clean cobalt (0001) surface, ordered monolayer of the phosphonic acid C8H19O3P (R-PO(OH)2 → RPO3* + H2, R = octyl), coverage 3.17 molecules nm⁻², 1 per surface cell | optB88-vdW on rev-vdW-DF2 geometries (remark: not checked against measurements; noisy by about 0.05 eV) | Φ_bare: 5.23 eV
Pca21-phase ZrO2 in which Ce fills adjacent cation planes normal to a in turn, on 12.5% of the cation sites, σ = 0, Zr28Ce4O64 supercell | PBEsol | lattice constant a: 5.294 Å | unit-cell dimension along the b axis: 5.103 Å | c: 5.119 Å
a-InGaZnO4 at a low density of 5.53 g/cm³, O atom (bonded to 1 In, 1 Ga and 2 Zn at 1.88 to 2.21 Å), defect-free quenched configuration #5 | HSE06 on r2SCAN geometries (remark: such values missed their lab check; a learned potential made the glass) | ¹⁷O quadrupole coupling C_Q (eQV_zz/h): -1.66 MHz
(CH3)2NNH2 adsorbate on Ru(0001) precovered with ethylcyclopentadienyl at an areal density of 1.9 nm⁻², slab area 1.59 × 10⁻¹⁴ cm² per cell | optB88-vdW//rev-vdW-DF2 (remark: the same calculation in rev-vdW-DF2 missed its lab check on clean surfaces; the clean surface's cell may differ in width) | change in E_ads with respect to the pristine surface (positive = less strongly bound): 0.58 eV
RuH2(PF3)/RuAl(100) (Al-terminated) | r2SCAN+rVV10//rev-vdW-DF2 (remark: the same calculation in rev-vdW-DF2 missed its lab check) | E_form using solid Ru and HF, PH3 and H2 gases as references: -3.62 eV
the reaction CHC* → CH* + C* on N-terminated ε-TaN(10-11) | r2SCAN+rVV10//rev-vdW-DF2 (remark: the same calculation in rev-vdW-DF2 missed its lab check) | forward activation barrier from the adsorbed reactant: 2.49 eV
CH3N(C)CHCH2* → CH3N(C)CHCH* + H* on Al/Co-terminated CoAl(110) | optB88-vdW//rev-vdW-DF2 (remark: not checked against measurements; the program warned about an electronic state) | reaction energy for separately adsorbed reactants and products: -0.66 eV
gas-phase reaction SeHMe → SeMe + H | PBE0-D3(BJ) | bond-breaking enthalpy at 298 K: 305.6 kJ mol⁻¹ | entropy of reaction, ΔS_rxn (T = 298 K, P = 1 bar): 101 J/(mol K)
HfF4 in amorphous form, reaction Hf* + 4 F* + 4 Sn(acac)2(g) → Hf vacancy + Hf(acac)4(g) + 4 SnF(acac)(g) at a top Hf atom (originally bonded to 6 F), periodic surface cell, 1.39 nm² in area | r2SCAN+rVV10 (remark: this method missed its lab check on which materials etch; one site of one small amorphous model) | net reaction energy per atom removed: 2.04 eV
gas-phase reaction MgCp(NEt2) → MgCp + NEt2 | a collision-limit estimate on r2SCAN-D4//PBE0-D3(BJ) (remark: not checked against measurements) | log10 of the upper limit to the high-pressure-limit rate constant (s⁻¹) at 200 °C: -11.3 | log10 of the upper limit to the high-pressure-limit rate constant (s⁻¹) at 300 °C: -6.1 | log10 of the upper limit to the high-pressure-limit rate constant (s⁻¹) at 400 °C: -2.4
amorphous Al2O3 surface with an OH density of 7.2 nm⁻², reaction O-H* + MoO2Cl2 → O-MoO2Cl* + HCl at a full inhibitor layer of (dimethylamino)trimethylsilane (bound by SiMe3(NMe2) + H* → SiC3H9* + C2H7N; 2.7 per nm²), less one molecule per cell,, in-plane cell area 1.11 nm², pressure of the gas 10 Pa | transition-state theory on optB88-vdW//r2SCAN+rVV10 (remark: not checked against measurements; one patch of a glass that a learned potential made; the slab has a lower form; with estimated vibrations) | Arrhenius activation energy of the reaction from the adsorbed state at 400 °C: 0.69 eV | common logarithm of the forward reaction rate coefficient (per second, from the adsorbed state) at 400 °C: 8.1 | log10(k_rev/s⁻¹) at 400 °C: 9.7 | log10[k_des(product) (s⁻¹)] at 400 °C: 12.7 | log10 of the reaction probability at 400 °C: 0.0
V_O in a-In-Zn-O (In:Zn = 2:1), independent structural model 2 with 168 atoms | HSE06 (remark: a learned potential made the glass; not checked against measurements; the RPA puts such levels lower in energy; the neutral vacancy may ionise in a larger cell) | E_C − ε(+2/0) with each charge state at its lowest-energy site: -0.72 eV
4H-SiC (space group P63mc), Cl on C's site next to a vacancy of C, on the quasi-cubic site of C and the quasi-cubic site of C, net spin 0 μB at charge +3 and 1 μB at charge +2, in a metastable form at charge +3 | HSE06 + one-dimensional multiphonon theory (remark: from an extrapolated curve; other routes probably dominate; such values missed their lab check badly, and real capture can be far faster) | electron capture cross-section σ_n at room temperature via direct multiphonon emission, defect charge q = +3 before capture: 9.1e-22 cm² | electron capture cross-section σ_n at 150 K via direct multiphonon emission, defect charge q = +3 before capture: 1.9e-22 cm² | electron capture cross-section σ_n at 450 K via direct multiphonon emission, defect charge q = +3 before capture: 6.8e-21 cm² | electron capture coefficient C_n at room temperature by direct multiphonon capture, initial charge state +3: 1.8e-14 cm³/s | local Arrhenius activation energy of the electron-capture cross-section σ_n at about 300 K, trap charge +3 before capture: 0.10 eV
Zn/Hf co-substituted wurtzite AlN with cation-site fractions of 16.7% Zn and 16.7% Hf, unstressed single-domain crystal, disorder represented by a single Al32Zn8Hf8N48 quasirandom cell | r2SCAN+rVV10 | clamped-ion piezoelectric stress constant e33: -0.59 C/m² | internal-relaxation part of the piezoelectric stress coefficient e33: 2.70 C/m² | elastic constant C33 without internal-strain relaxation: 417 GPa
gas-phase reaction GeH3(NHMe) → GeH4 + HN=CH2 | transition-state theory on PBE0-D3(BJ) (remark: not checked against measurements) | log10 k_uni (s⁻¹) in the high-pressure limit at 200 °C: -24.4 | log10 k_uni (s⁻¹) in the high-pressure limit at 300 °C: -17.9 | log10 k_uni (s⁻¹) in the high-pressure limit at 400 °C: -13.3
tetragonal (P42/nmc) HfO2 with Ti on 6.25% of the cation sites, clamped to the polar phase's (001) plane at -2% biaxial strain, in its own lowest orientation, one quasi-random Hf30Ti2O64 cell | r2SCAN+rVV10 (remark: the tetragonal cell is distorted, and is tetragonal only on average) | effective coordination number of Ti: 4.7 | mean bond length around Ti: 1.899 Å | effective coordination number of Hf: 6.5 | mean bond length around Hf: 2.113 Å | effective coordination number of O: 3.2 | mean bond length around O: 2.100 Å
monoclinic ZrO2 (space group P21/c), interstitial H, charge +1 | r2SCAN (remark: such values missed their lab check) | O 1s XPS binding energy shift from the pristine host (initial-state approximation, one atom 2.9 Å away from the defect center): 0.16 eV | O 1s XPS binding energy shift from the pristine host (initial-state approximation, one atom 3.2 Å away from the defect center): 0.13 eV | O 1s XPS binding energy shift from the pristine host (initial-state approximation, one atom 3.8 Å away from the defect center): 0.29 eV | O 1s XPS binding energy shift from the pristine host (initial-state approximation, one atom 4.2 Å away from the defect center): 0.31 eV | O 1s XPS binding energy shift from the pristine host (initial-state approximation, one atom 4.6 Å away from the defect center): 0.31 eV
neutral Ti atom interacting with a neutral Bi atom in vacuum, lowest state found, referenced to the free atoms | scalar-relativistic Hartree-Fock (remark: not checked against measurements; lacks spin-orbit coupling, which matters here) | pair potential V(r) at r = 1.1 Å: 141.6 eV | pair potential V(r) at r = 1.2 Å: 97.67 eV | pair potential V(r) at r = 1.3 Å: 67.35 eV | pair potential V(r) at r = 1.4 Å: 46.81 eV | pair potential V(r) at r = 1.5 Å: 32.75 eV | pair potential V(r) at r = 1.6 Å: 22.71 eV
gaseous SiH2(thf), name: dihydrido(tetrahydrofuran)silicon | ωB97X-D3(BJ) | min. Si-H distance (centre to ligand): 1.523 Å | longest Si–H distance from the central atom to a ligand: 1.533 Å | R_Si–O: 1.956 Å | H–Si–H angle: 94 deg | minimum bond angle θ(H–Si–O): 89 deg | largest ∠H–Si–O: 90 deg
Ca/Zr co-substituted wurtzite GaN with cation-site fractions of 4.17% Ca and 4.17% Zr, unstressed single-domain crystal, disorder represented by a single Ga44Ca2Zr2N48 quasirandom cell | r2SCAN (remark: not checked against measurements) | e33: 0.95 C/m² | e31: -0.43 C/m² | e15: -0.29 C/m² | e31,eff of a substrate-clamped thin film: -0.72 C/m²
Ca/Ta co-substituted wurtzite GaN with cation-site fractions of 33.3% Ca and 16.7% Ta, unstressed single-domain crystal, disorder represented by a single Ga24Ca16Ta8N48 quasirandom cell | r2SCAN (remark: not checked against measurements) | e31: -0.28 C/m² | e15: -0.22 C/m² | e31,eff of a substrate-clamped thin film: -0.78 C/m²
H_i in a-In-Ga-Zn-O (In:Ga:Zn = 10:1:1), charge +1, hydroxyl O bonded to In at 2.01, 2.16 and 2.49 Å, next O at 1.42 Å from H | r2SCAN (remark: a learned potential made the glass; this method's wavenumbers just missed their lab check) | O-H stretching frequency in the harmonic approximation: 2204 1/cm | d(O–H): 1.043 Å | Bader charge of the hydrogen atom: 0.64 e
CH2C(ads) → CHC(ads) + H(ads) on Si-terminated NiSi2(111) | rev-vdW-DF2 | C-H bond length in the transition state (breaking bond): 1.48 Å | abs(ν_imag) at the TS, rigid slab: 938 1/cm | Q_ads^TS (Bader, net): -1.07 e | ΔZPE‡ (forward): -0.20 eV
gaseous Sc(SH)2⁺, singlet, cation of: bis(sulfanyl)scandium | ωB97X-D3(BJ) | Sc–S distance (center to ligand): 2.287 Å | S–Sc–S angle: 110 deg
beta-Ga2O3 (space group C2/m), Mg on Ga's site, octahedral Ga site, charge -1, no free-carrier scattering, 1e20 defects/cm³, averaged over directions | PBEsol (partly with r2SCAN force constants) + T-matrix and Boltzmann transport (remark: the same calculation in r2SCAN missed its lab check on dopants that give free carriers; the defect's scattering is probably a little low) | phonon heat conductivity at a temperature of 200 K: 26.6 W/m·K | phonon heat conductivity at a temperature of 400 K: 11.8 W/m·K | phonon heat conductivity at a temperature of 600 K: 7.67 W/m·K
inward diffusion of H at the stepped Mo(321) surface, 1.8 H atoms/nm², from its most stable site on the surface to that up to 2.15 Å deep | rev-vdW-DF2 | overall activation barrier E_a (not ZPE-corrected): 1.44 eV | zero-point energy correction to the barrier: 0.02 eV | pre-exponential factor at 300 °C: 6.8e+12 s⁻¹
Al on Pt's site in a stack of monoclinic HfO2(010) between Pt(111) electrodes, interface 1, first electrode layer from the oxide, 1 oxygen and 9 platinum neighbours, N = 9.4×10¹³ cm⁻² | HSE06 (remark: one site in one model; run without spin; a hybrid's energy for a metal is a doubtful reference; not checked against measurements) | formation energy at the electrode's Fermi level (against fcc Al and fcc Pt): -3.48 eV
pristine W(110), reaction Hf(NEtMe)4 → Hf(NEtMe)3* + NEtMe* (Hf(NEtMe)4 = tetrakis(ethylmethylamido)hafnium), 1.13 nm² of surface per supercell | r2SCAN+rVV10 (remark: crowded by its periodic images) | Hf–N separation at the saddle point for the bond that breaks: 2.47 Å | lower bound on the imaginary frequency along the reaction coordinate at the transition state: 73 1/cm
CF3CH2CF3⁺ → H⁺ + CF3CHCF3 in the gas phase, parent molecule: 1,1,1,3,3,3-hexafluoropropane | ωB97M-V//ωB97X-D3(BJ) (remark: not checked against measurements) | dissociation energy D_0: 5.31 eV
amorphous SiO2 with 4.1 OH per nm², bis(ethylcyclopentadienyl)ruthenium adsorbed on a full inhibitor layer of butyl(dimethylamino)dimethylsilane (bound by SiMe2(nBu)(NMe2) + H* → SiC6H15* + C2H7N; 2.1 per nm²), 1.45 nm² cell | transition-state theory on optB88-vdW//r2SCAN+rVV10 (remark: not checked against measurements; one patch of a glass that a learned potential made; the slab has a lower form; with estimated vibrations) | Arrhenius desorption activation energy of the intact molecule at 250 °C: 0.87 eV | log10 of the molecular desorption rate constant in s⁻¹ at 150 °C: 7.9 | log10 of the molecular desorption rate constant in s⁻¹ at 250 °C: 9.9 | log10 of the molecular desorption rate constant in s⁻¹ at 350 °C: 11.2
bare Pt(111), reaction MoO2Cl2 → MoO2Cl* + Cl* at a full inhibitor layer of 3-hexyne (bound by hexyne → C6H9* + ½ H2; 3.0 per nm²), less one molecule per cell,, 1.67 nm² cell, gas at 10 Pa | transition-state theory on r2SCAN+rVV10 (remark: not checked against measurements; from a constrained structure, not a true saddle; with estimated vibrations) | Arrhenius activation energy of the reaction from the adsorbed state at 400 °C: 0.22 eV | log10 of the pre-exponential factor for the reaction from the adsorbed state in s⁻¹ at 400 °C: 13.2 | common logarithm of the forward reaction rate coefficient (per second, from the adsorbed state) at 400 °C: 11.6 | log10(k_rev/s⁻¹) at 400 °C: 11.1 | log10 of the forward turnover frequency in s⁻¹ at 400 °C, neglecting the reverse reaction: 4.2
GeIrLa (space group No. 109), structure optimized with r2SCAN | HSE06 + Boltzmann transport with a constant mean free path (remark: not checked against measurements) | transverse Lorentz-force magnetoresistance Δρ/ρ (mean over three axes, B × MFP = 100 T nm): 1.5 % | transverse Lorentz-force magnetoresistance Δρ/ρ (mean over three axes, B × MFP = 1000 T nm): 34 % | orbital Δρ/ρ (B ∥ I, three-axis average, Bℓ = 100 T nm): 0.58 % | orbital Δρ/ρ (B ∥ I, three-axis average, Bℓ = 1000 T nm): 7.8 %